Computed values

Compound; Case; Theory; Average Os-C bond distance [Å]; Closest approach of carbon and hydrogen atoms in different molecules [Å]; Intermolecular d_min(H···H) [Å]; Intermolecular d_min(C···C) [Å]; Closest approach of osmium and carbon atoms in different molecules [Å]
solid Os(C5Me5)H5; P21212 molecular crystal, primitive cell of 4 formula units; rev-vdW-DF2; 2.273; 2.69; 2.22; 3.74; 4.26